Computed values

## LaTa6Sn6 intermetallic (#191), neutral Sn vacancy defect (site 1 of 3), supercell size: 26 atoms
HSE12 results
electronic density of states near the Fermi level (within about 0.4 eV): 0.369 states/eV per atom

## AuCu2NiSn2 intermetallic (#12), (100) facet, 6.5 Å thick
r2SCAN+rVV10 results
remark: doubtful
electronic density of states near the Fermi level (within about 0.2 eV): 0.585 states/eV per atom

## ditungsten trinitride (W2N3) (#194), two-dimensional crystal, number of layers: 1
HSE12s results
electronic density of states near the Fermi level (within about 0.2 eV): 0.289 states/eV per atom

## In2ZrCl6 (C2/m), (001) surface, 11.5 Å film
r²SCAN results
remark: doubtful: it includes the strain energy of another functional's geometry
γ_surf: 0.04 J m⁻²

## Ba2Au6Tl3In3 intermetallic (#6)
HISS results
computed band gap: 0.00 eV

## PdNi2Zn3 intermetallic (#123), (110) facet, 3.9 Å thick
HSE results
E_vac − EF: 4.33 eV

## Nb10Ge7 (P-31m), (10-11) surface, 8.4 Å film
GGA-PBEsol results
γ_surf: 2.06 J m⁻²

## Au8CuSn2 intermetallic (#12)
r²SCAN results
computed band gap: 0.00 eV